First-principles data

- Ti3Os intermetallic (Immm, no. 71): hybrid DFT (HSE06) formation energy per atom -0.48 eV/atom
- CsNa2As (Fm-3m): hybrid DFT (HSE06) formation energy per atom -0.32 eV/atom
- Cs2NaInBr4 (P2/m): rev-vdW-DF2 (remark: doubtful: it includes the strain energy of another functional's geometry) formation energy per atom -1.71 eV/atom
- Au3InSb2 (I4/mmm): TM formation energy per atom -0.02 eV/atom
- BaAlAgGe2 (I-4m2): BEEF-vdW formation energy per atom -0.32 eV/atom
- CaCu5-type SrPt5: PET-OMat-S (machine-learned potential) formation energy per atom -0.55 eV/atom
- Si7C (Pm, no. 6): DFT (LDA) formation energy per atom 0.17 eV/atom
- ordered Cd0.5Hg0.5InF5 (P-1, no. 2): SevenNet-0 (machine-learned potential) formation energy per atom -2.13 eV/atom
- La2ScZrP4 (P2/m): OFR2 (remark: doubtful: it includes the strain energy of another functional's geometry) formation energy per atom -1.62 eV/atom
- NbMo2Ru (Ama2): PET-OMAD-S (machine-learned potential) formation energy per atom -0.04 eV/atom
- titanium tantalum aluminum carbide Ti5TaAl2C4 (P3m1, no. 156): MS-B86bl formation energy per atom -0.80 eV/atom
- ScNi4Ga intermetallic (F-43m, no. 216): DFT-PBEsol formation energy per atom -0.47 eV/atom